PBE predicts that Hf₂ZrTaO₈ in Pmm2, #25 (+1% biaxial strain in (001), no Poisson relaxation) (remark: doubtful) has a density of states within about 0.4 eV of the Fermi energy of 0.291 states/eV per atom.
PBEsol gives Au₃Cu₃Sn₅Bi in P3m1, #156 (+2.4% biaxial strain in (0001), no Poisson relaxation) a density of states within about 0.4 eV of the Fermi energy of 0.379 states/eV per atom, an energy relative to the unstrained structure of 13.55 meV/atom and a mean biaxial stress (tension positive) of 4.256 GPa.